Calculated properties

r²SCAN+rVV10 gives single Ni atom on Se-deficient freestanding monolayer 1T-HfSe2, with a closest pair of Se atoms removed from the top and bottom surfaces (adsorbed state, relaxed) (remark: the spin state depends on the k-mesh) a Ni magnetic moment (Hirshfeld) of 0.03 μB and a total magnetization of 2 μB.